crystal  symmetry  method  E_f [eV atom⁻¹]
VNb2O5  C2/m  r2SCAN+U  -2.65
Ga3ZnCo3  Pmm2  r2SCAN meta-GGA  -0.16
Ga2BeTe2  Pnna  r2SCAN+rVV10  -0.29
Co4Cu3O7  R3m  r2SCAN meta-GGA  -1.08
GaCoB  Pmma  r2SCAN meta-GGA  -0.14
NiCu3O6  R-3  r2SCAN+U  -0.66
InCsSiO4  C222_1  r2SCANh  -2.30
VSi2P4  R3m  r2SCAN meta-GGA  -0.34
MnFeO3H  P6_3mc  r2SCAN+U+rVV10  -1.61
ScSi3N5  Pna2_1  r2SCAN meta-GGA  -1.32
BiTi2CsTe  I4mm  r2SCAN meta-GGA  -0.60
Pt2IrCr  P4/mmm  r2SCAN meta-GGA  -0.24
NiFeHTeO6  P21  r2SCANh  -1.32
Fe2SBr2  P-1  r2SCAN+rVV10  -0.62
NiNa2H6  Fm-3m  r2SCANh  -0.27
SrBiFe3O7  P21  r2SCAN+U  -1.85
Mn8Ge  I4/mmm  r2SCAN meta-GGA  -0.04
Be16Co3Fe4V  P-43m  r2SCAN meta-GGA  -0.22
Ga2SiO3  P1  r2SCAN meta-GGA  -2.04
Al2ZnS4  R32  r2SCAN meta-GGA  -1.00
Tl3Co4Lu3  Cmmm  r2SCAN meta-GGA  -0.17
B2O2S  P-1  r2SCAN+rVV10  -1.85
InSc2N3  Amm2  r2SCAN meta-GGA  -1.38
RhCrO3  R3c  r2SCAN+U  -1.68